Simulation summary

| compound | system | functional | remark | relative activation energy for vacancy hopping vs Ti (barrier difference less binding) [eV] |
|---|---|---|---|---|
| Au_Ti in a-TiN | mean value over the sites sampled | PBEsol on r2SCAN geometries | not checked against measurements; a learned potential made the glass; some hops differ from the host atom's; other atoms move most in some hops; some hops don't start from their lowest state; only 2 sites gave a value; sites were chosen for an easy hop of the host's atom | -1.54 |
| Be_Ti in a-Ru50Ti50 | mean value over the sites sampled | PBEsol on r2SCAN geometries | the same calculation in r2SCAN missed its lab check; a learned potential made the glass; only 1 site gave a value; sites were chosen for an easy hop of the host's atom | -0.27 |
| Mg on Ti's site in amorphous Ru50Ti50 | mean over sites | DFT-r2SCAN | this method missed its lab check; a learned potential made the glass; only 1 site gave a value; sites were chosen for an easy hop of the host's atom | -0.63 |